Computed values

crystal & system & method & remark & core-level Hf 4f7/2 binding energy (from the vacuum level of the adsorbate-free surface, calibrated to one measured line) [eV] \\
\hline
hydroxylated monoclinic HfO2(-111) surface (2.3 terminal OH/nm², 2.3 bridging OH/nm²) & surface Hf atom (bonded to 6 O, and to O of the adsorbate; 1.8 Å below the adsorbate-free surface's top heavy atom; one of 3 alike) beside intact adsorbed Ti(OMe)4, coverage 0.76 per nm² & HSE06 ΔSCF on r2SCAN+rVV10 geometries & its lab check passed, but had no case like this; its calibration, in a metal, may not carry over; a bond of the surface opens; less sure for a transition metal in a compound & 21.51 \\